formula  space group  functional  remark  energy relative to the composition-weighted average of NbO$_2$ and VO$_2$ in their I41/amd forms [meV/atom]
NbV$_3$O$_8$  #21  GGA-PBEsol  doubtful: it includes the strain energy of another functional's geometry  -19.62